First-principles data

According to ωB97M-V//ωB97X-D3(BJ), the polar dissociation of an isolated MoF5 molecule to MoF4⁺ and F⁻ by electron impact (remark: not checked against measurements) has a thermochemical threshold energy at 0 K of 10.18 eV.